We ran transition-state theory on optB88-vdW//r²SCAN+rVV10 (no better than guessing on published processes) on the initial uptake of (cyclopentadienyl)tris(dimethylamido)hafnium after the inhibitor 3-hexyne (100 Pa; a layer with a one-molecule gap in each cell wherever it stays) on clean copper (111) versus OH-terminated amorphous SiO2 (4.1 OH/nm²) (at 10 Pa precursor) (remark: r2SCAN+rVV10 missed its lab check on sticking probabilities; first steps on ideal surfaces, not a film's selectivity; one patch of a glass that a learned potential made; the slab has a lower form; this approach missed its lab check on selectivity; uptake on Cu(111) is rough) and found that its log10 of the uptake selectivity for Cu(111) over SiO2 (ratio of rates) at 150 °C is -0.1, its log10 of the uptake selectivity for Cu(111) over SiO2 (ratio of rates) at 250 °C is -0.8 and its log10 of the uptake selectivity for Cu(111) over SiO2 (ratio of rates) at 350 °C is -1.6.